First-principles data

We ran HSE06-D3(BJ)//r²SCAN+rVV10 on the reaction O-AlEt(OH)* + H2O → O-Al(OH)2* + C2H6 (co-reactant's ligand exchange; following O-H* + AlEt3 → O-AlEt2* + C2H6 and then O-AlEt2* + H2O → O-AlEt(OH)* + C2H6; the grafted Al is bonded to one O and one OH of the surface) on α-cristobalite SiO2(101) with 4.9 single silanols per nm² (1.63 nm² cell) and found that its calculated HOMO–LUMO gap of the thin slab before reaction (including surface states) is 5.81 eV, its E_HOMO (slab, vs. vacuum, before reaction) is -7.08 eV, its lowest unoccupied energy level of the starting slab with respect to vacuum is -1.27 eV, its calculated thin-slab band gap including surface states at the transition state is 6.30 eV, its calculated final-state band gap Eg of the thin slab (with surface states, without any gas-phase product) is 7.36 eV and its top of the slab's occupied states referenced to vacuum after the step once any gaseous product has left is -8.65 eV. When the etch step (*Si)3SiH + Br(g) → (*Si)3Si• + HBr(g) (Br• taking H) on (111) surface of silicon with every outermost atom terminated by a single hydrogen atom (1.15 nm² cell) is calculated with HSE06-D3(BJ)//r²SCAN+rVV10 (remark: its k-points omit Γ, so the gap may be too wide; the saddle may be that of another motion), the calculated band gap of the thin slab at the transition state, including surface states is 1.16 eV. We ran r²SCAN+rVV10 on the etch step CF3I(g) → CF3 (on 1 O) + I (on 1 Ge) (CF3I breaking its C-I bond) on pristine rutile GeO2(110) (1.07 nm² cell) (remark: sensitive to the slab's thickness) and found that its calculated HOMO–LUMO gap of the thin slab before the step, including surface states is 2.26 eV, its calculated band gap of the thin slab at the transition state, including surface states is 1.45 eV and its calculated E_gap (thin slab, incl. surface states, products adsorbed) is 1.07 eV. When the reaction O-H* + Ga(NMe2)3 → O-Ga(NMe2)2* + HNMe2 (first ligand exchange) on hydroxylated α-Al2O3(0001) surface with 15.3 nm⁻² of bridging OH (1.37 nm² cell) is calculated with HSE06-D3(BJ)//r²SCAN+rVV10, the calculated HOMO–LUMO gap of the thin slab before reaction (including surface states) is 5.65 eV, the E_HOMO (slab, vs. vacuum, before reaction) is -6.32 eV, the lowest unoccupied energy level of the starting slab with respect to vacuum is -0.68 eV and the calculated thin-slab band gap including surface states at the transition state is 3.95 eV. We ran HSE06-D3(BJ)//r²SCAN+rVV10 on the reaction B-N-H* + SiH2Cl2 → B-N-SiH2Cl* + HCl (next cycle's ligand exchange; following N-H* + BCl3 → N-BCl2* + HCl and then N-BCl2* + NH3 → N-BCl(NH2)* + HCl and then N-BCl(NH2)* + NH3 → N-B(NH2)2* + HCl; the grafted B is bonded to one NH of the surface) on (0001) face of β-Si3N4 bearing 6.0 NH2 and 6.0 NH per 100 Å² (1.50 nm² cell) and found that its calculated HOMO–LUMO gap of the thin slab before reaction (including surface states) is 4.17 eV, its E_HOMO (slab, vs. vacuum, before reaction) is -4.92 eV, its lowest unoccupied energy level of the starting slab with respect to vacuum is -0.75 eV, its calculated final-state band gap Eg of the thin slab (with surface states, without any gas-phase product) is 4.56 eV, its top of the slab's occupied states referenced to vacuum after the step once any gaseous product has left is -5.85 eV and its slab LUMO energy relative to vacuum after the reaction step (any gaseous product removed) is -1.30 eV. When the etch step (*Ge)(*GeH)2Ge(OH) + HF(g) → (*GeH)2GeF(OH) + *GeH (HF breaking the Ge-Ge back bond) on Ge(110), with one H on each top Ge atom (1.36 nm² cell) is calculated with HSE06-D3(BJ)//r²SCAN+rVV10 (remark: its k-points omit Γ, so the gap may be too wide), the calculated HOMO–LUMO gap of the thin slab before the step, including surface states is 2.47 eV, the HOMO level of the slab before the etch step (E_vac = 0) is -5.30 eV, the pre-reaction lowest unoccupied energy level of the slab with respect to vacuum is -2.83 eV, the calculated band gap of the thin slab at the transition state, including surface states is 2.08 eV and the calculated E_gap (thin slab, incl. surface states, products adsorbed) is 2.50 eV. When the etch step *Ga + *OH + HF(g) + NH3(g) → *Ga-F + H2O(g) + NH3(g) (HF turning OH into H2O, with NH3 as the proton's relay) on GaN(10-10), with one OH on each top Ga and one H on each top N (0.99 nm² cell) is calculated with HSE06-D3(BJ)//r²SCAN+rVV10, the calculated HOMO–LUMO gap of the thin slab before the step, including surface states is 3.84 eV, the HOMO level of the slab before the etch step (E_vac = 0) is -7.13 eV, the pre-reaction lowest unoccupied energy level of the slab with respect to vacuum is -3.30 eV, the calculated electronic gap of the thin product slab (surface states included, no gas-phase products present) is 3.84 eV, the top of the slab's occupied states relative to vacuum at the end of the step, with any evolved gas removed is -7.41 eV and the lowest unoccupied energy level of the slab relative to vacuum after the reaction step and removal of any gaseous product is -3.57 eV. When a neutral N atom on C's site in H-covered diamond(111) (0.88 nm² cell) is calculated with HSE06-D3(BJ)//r²SCAN+rVV10 (remark: a carrier lies partly on the slab's underside; its k-points omit Γ, so the gap may be too wide), the calculated gap of the thin slab with its surface states (with N in the top atomic layer, without that site's H) is 3.47 eV, the highest occupied level of the slab (with N in the top atomic layer, without that site's H, relative to vacuum) is -4.32 eV and the lowest unoccupied level of the slab (with N in the top atomic layer, without that site's H, relative to vacuum) is -0.85 eV.